Calculated properties

With harmonic transition-state theory on RPBE//rev-vdW-DF2, we obtain for the reaction Ru(cyclo[C(CHCH3)CHCHCHCH])* → Ru* + cyclo[C(CHCH3)CHCHCHCH]* on Ru(10-11) (remark: an adsorbate's ring lies on the surface, and has nearly left its metal) a log10 of the forward rate constant in s⁻¹ (200 °C) of 7.8, a log10 of the forward rate constant in s⁻¹ (300 °C) of 8.7 and a log10 of the forward rate constant in s⁻¹ (400 °C) of 9.3.